Calculations on hexagonal tungsten molybdenum sulfide WMoS4 in P-6m2 (-1% (0001) biaxial strain) with PBE+D3(BJ) yield a strain normal to the (0001) plane of 0.332 %.

Calculations on orthorhombic Cd7SSe6 in Imm2 with PBE+D3(BJ) yield a hole mass (harmonic mean over directions) of 0.193 m_e.

Calculations on monoclinic barium fluorotitanate (BaTiF6) in P2/m with PET-MAD-S 1.6 (machine-learned potential) (remark: without LO-TO splitting) yield a highest zone-center phonon of 544 cm-1.

With DFT (PBEsol), we obtain for rhombohedral zinc silicon nitride (ZnSiN2) in R3m (-2.4% (0001) biaxial strain, out-of-plane dimension fixed) an energy relative to the unstrained cell of 18.39 meV/atom and a mean in-plane stress, positive in tension of -12.10 GPa.

Calculations on hexagonal MoWS2Te2 in P-6m2 (-0.75% (0001) biaxial strain) with PBE+D3(BJ) (remark: without LO-TO splitting) yield a highest zone-center phonon of 408 cm-1.

Calculations on InAl4As4Sb in Imm2 (+2.4% uniaxial strain along [100]) with DFT (LDA) yield a hole mass (harmonic mean over directions) of 0.179 m_e, an energy relative to the unstrained cell of 3.985 meV/atom and a uniaxial stress, positive in tension of 2.160 GPa.

Calculations on HfSi2O6 in C222 with DFT (LDA) yield a calculated band gap of 4.92 eV.

Calculations on NbV2MoS6 in R3 with PW91 (remark: doubtful: it includes the strain energy of another functional's geometry) yield a formation energy of -1.03 eV/atom.